DFT results

formula  symmetry  theory  remark  ΔEf [eV atom⁻¹]
Mg2ZnS2Se  Cmc21  DFT-LDA  doubtful: it includes the strain energy of another functional's geometry  -1.20
SrAu4In  F-43m, #216  GGA-PBEsol  -  -0.42